formula & symmetry & case & theory & remark & result \\
\hline
amorphous Ga-Zn oxide (Ga:Zn = 1:2) & - & O atom (bonded to 2 Ga and 1 Zn; 3.75 Å from the defect) at interstitial H (charge +1; as a hydroxyl; nearest metals Ga at 2.5 Å, Zn at 2.5 Å, Zn at 2.8 Å, Ga at 3.0 Å and Zn at 3.3 Å) & r²SCAN & such values missed their lab check; a learned potential made the glass; includes a lasting rearrangement of the glass & quadrupole coupling C_Q of ¹⁷O 5.65 MHz; field-gradient asymmetry η 0.28 \\
prereaction complex for the ligand exchange SiHCl2CH3(g) + Al(CH3)3(g) → SiCl2(CH3)2(g) + AlH(CH3)2(g) & - & singlet state & r²SCAN-D4//ωB97X-D3(BJ) & not checked against measurements & enthalpy at 298 K relative to the separated reactants -26.1 kJ/mol \\
amorphous 3:2:1 indium-gallium-zinc oxide & - & O atom (bonded to 1 In and 2 Zn; 3.78 Å from the defect) at interstitial H (charge +1; as a hydroxyl; nearest metals Ga at 2.4 Å, Zn at 2.4 Å, Zn at 2.6 Å, In at 2.6 Å and In at 2.7 Å) & r²SCAN & not checked against measurements; a learned potential made the glass; without the cell's charged background, about 0.2 eV higher per unit of positive charge; with the core hole its sign may differ & initial-state O 1s binding-energy shift (relative to its element's mean in the defect-free film) -0.28 eV; initial-state O 1s binding-energy shift (relative to the same atom without the defect) 0.01 eV \\
SiCl4 on Si-terminated tetragonal WSi2(112) with 12.1 preadsorbed O atoms per nm² & - & A = 1.24 nm² & r²SCAN+rVV10//rev-vdW-DF2 & the same calculation in rev-vdW-DF2 missed its lab check on clean surfaces; the surface itself rearranges; may include a further rebuilding of the surface & adsorption energy (negative if bound) -0.53 eV; change in adsorption energy from the clean surface (positive if weaker) -0.11 eV \\
Zr & P6_3/mmc, No. 194 & vacancy-mediated migration of magnesium, substitutional on the Zr site, paired with V_Zr & r²SCAN & - & magnetic moment of Mg (at the transition state) 0 μB; relaxation volume (at the transition state) -10.0 Å³; shortest Mg-Zr distance (at the transition state) 2.88 Å \\
supported cluster of 2 niobium atoms on bare β-Si3N4(0001) & - & no reaction with the surface & r²SCAN+rVV10 & this method missed its lab check; an atom lies within the surface; the surface is metastable, as it has a lower form; the flat form isn't level & energy of the heaped or upright form less the flat-lying form -0.18 eV \\
RhCl(CO)2 on the (100) surface of rhodium & - & - & r²SCAN+rVV10//rev-vdW-DF2 & the same calculation in rev-vdW-DF2 missed its lab check; some starts fell apart, so it may be short-lived & adsorption energy (negative if bound) -4.56 eV; formation energy (against Rh(s), CH4(g), H2O(g), HCl(g) and H2(g)) 1.09 eV \\
low quartz (SiO2) & - & O(i)-Hf(Si) associate, charge +2, spin 1, about C1 symmetry, nucleus: Hf with 6 O at 1.89 to 2.62 Å, part of the defect, 3.44 Å from the atom with the most spin & r²SCAN on HSE06 geometries & the isotropic part lacks core polarization & isotropic ¹⁷⁷Hf hyperfine coupling a -1.17 MHz; axial ¹⁷⁷Hf hyperfine coupling b (A∥ = a + 2b) 0.02 MHz \\